Computed values

DD-r2SCAN predicts that Si-site Rh in 4H-carborundum (P63mc) (most stable configuration of each charge state) (remark: not checked against measurements) has an Ω_rel for q = +1 with E_F at the valence-band maximum of 4.2 Å³, a relaxation volume (charge state +1, electron reservoir at the CBM) of 4.7 Å³, a formation energy shift per percent of tensile biaxial (001) strain, q = +1, at E_F = E_V of -144 meV/% and a strain coefficient of the formation energy for uniaxial stress along [100], tension positive, charge state q = +1, E_F = VBM of -57 meV/%.
HSE06 ΔSCF gives an O atom (bonded to 2 Si at 1.61 Å with an angle of 152°; 2.2 Å from the defect's centre; 2.2 Å into the amorphous SiO2 from the interface) at an O vacancy (charge 0; 0.2 Å into the amorphous SiO2 from the interface) in a stack of SiO2 on (110) silicon (remark: atoms' shifts narrowly missed their lab check; one small model of the interface) an O 1s binding energy shift with respect to the same atom without the defect of -0.11 eV.
DFT (LDA) predicts that B3-type AlN with cation-site occupancies of 12.5% Ca and 12.5% Ge (fully relaxed, single Al36Ca6Ge6N48 SQS) (remark: not checked against measurements) has a relative energy (wurtzite phase = 0) of 29.4 meV per formula unit.
DFT-PBEsol predicts that perovskite-structured CaTiO3 ((111)-oriented single-domain P21/c film, misfit strain u_m = -2%, pseudocubic axes ordered a ≤ b ≤ c, 0 K, fixed-strain boundary conditions) (remark: the same calculation in r2SCAN+rVV10 missed its lab check; r2SCAN+rVV10 overestimates undoped CaTiO3's permittivity) has a static relative permittivity ε_r (lowest principal value) of 119, an intermediate principal component of the diagonalized static dielectric tensor of 275 and a largest principal zero-frequency dielectric constant of 287.
transition-state theory on ωB97M-V//r2SCAN+rVV10 predicts that the reaction Ru(C6H6)(chd) → Ru(C6H6)* + chd (Ru(C6H6)(chd) = (benzene)(1,3-cyclohexadiene)ruthenium) at a full inhibitor layer of (dimethylamino)trimethylsilane (bound by SiMe3(NMe2) + H* → SiC3H9* + C2H7N; 2.8 per nm²), less one molecule per cell, on amorphous SiO2 with 4.1 OH per nm² (1.45 nm² cell, gas at 10 Pa) (remark: not checked against measurements; no saddle was found; one patch of a glass that a learned potential made; the products lie above the transition state; the slab has a lower form; with estimated vibrations) has a log10 of the site-normalized net reaction rate in s⁻¹ at 150 °C, with competing channels neglected of -30.2, a log10 of the site-normalized net reaction rate in s⁻¹ at 250 °C, with competing channels neglected of -23.7 and a log10 of the site-normalized net reaction rate in s⁻¹ at 350 °C, with competing channels neglected of -19.3.
a collision-limit estimate on ωB97M-V//PBE0-D3(BJ) gives the gas-phase reaction InMe2(StBu) → InMe2 + StBu (remark: not checked against measurements) a log10 of an upper bound on the high-pressure rate constant in s⁻¹ at 200 °C of -15.3, a log10 of an upper bound on the high-pressure rate constant in s⁻¹ at 300 °C of -9.3 and a log10 of an upper bound on the high-pressure rate constant in s⁻¹ at 400 °C of -5.0.
LC-ωPBE-D3(BJ)/SMD//B3LYP-D4 predicts that the aqueous reaction HF + H8O13Si8 (SMILES O[Si]12O[SiH]3O[SiH]4O[SiH]5O[SiH](O3)O[SiH](O[SiH](O5)O[SiH](O4)O1)O2) → H7FO12Si8 (SMILES F[Si]12O[SiH]3O[SiH]4O[SiH]5O[SiH](O3)O[SiH](O[SiH](O5)O[SiH](O4)O1)O2) + H2O (undissociated species, c = 1 mol/L, pure H2O as implicit solvent only) (remark: checked against only a few measurements; the continuum hydrates HF too weakly) has a ΔG_rxn at 25 °C of -26.3 kJ/mol.
B2GP-PLYP-D3(BJ)//ωB97X-D3(BJ) gives the gas-phase dissociative ionization e⁻ + SnCl(OH) → Sn(OH)⁺ + Cl + 2 e⁻ (remark: not checked against measurements) a 0 K thermochemical limit for the reaction of 10.79 eV.